AlB2-type zirconium diboride was studied in r²SCAN, where its net magnetic moment μ equals 0.00 μB/atom.
TiTaSi in Fddd was studied in r²SCAN, where its net magnetic moment μ equals 0.00 μB/atom.